DFT results

P on Ge's site next to a vacancy of Ge in alpha-quartz GeO2 (P3121) (charge -1, C1 symmetry) was studied in PBEsol at r2SCAN's lattice (remark: further local modes may be missing), where its shortest P–O bond length at the defect equals 1.474 Å and its O–O bond length at the defect equals 1.457 Å.